Simulation summary

compound	symmetry	system	method	result
GaBiO<sub>2</sub>(01-12) surface	R-3m, rhombohedral	-	r2SCAN meta-GGA	work function 3.8 eV
ReRuB4	P-6m2	(20-21) surface	r2SCAN meta-GGA	surface energy 3.2 J/m2
BeGa2O4	R-3	temperature: 300	Boltzmann equation in r2SCAN	mean lattice thermal conductivity at 300 K by the Boltzmann equation in r2SCAN 14.22 W/(m K); lattice thermal conductivity in its worst direction at 300 K by the Boltzmann equation in r2SCAN 11.61 W/(m K); ratio of the best direction's lattice thermal conductivity to the worst's at 300 K by the Boltzmann equation in r2SCAN 1.67; mean width of the phonons, as a share of their frequency, at 300 K by the Boltzmann equation in r2SCAN 0.73 %; share of the lattice thermal conductivity that is tunnelling between modes at 300 K by the Boltzmann equation in r2SCAN 3.97 %
Ta<sub>3</sub>RhIn<sub>2</sub>O<sub>6</sub>F<sub>12</sub>	P-3, trigonal	-	r2SCAN+rVV10	formation energy -2.9 eV/atom
InAuSiTe<sub>4</sub>	I-4, tetragonal	-	r2SCAN meta-GGA	density 6.31 g/cm³; energy above competing phases 29 meV/atom; cohesive energy 3.01 eV/atom
Gd<sub>2</sub>SrO<sub>4</sub>	Pnma, orthorhombic	-	HSE06, on the structure from r2SCAN, of the electrons alone, at long wavelengths	birefringence in HSE06 0.054; refractive index in HSE06 1.964
LiMg2GeP3	Cc	(33-2) surface	r2SCAN meta-GGA	surface energy 0.7 J/m2
GaFe<sub>4</sub>GeTe<sub>3</sub>	P-3m1, trigonal	-	r2SCAN meta-GGA	formation energy -0.1 eV/atom